Calculations on YSc2AlN4 (Pmmm, #47) with PET-OMAD-S (machine-learned potential) yield a bulk elastic modulus of 196 GPa.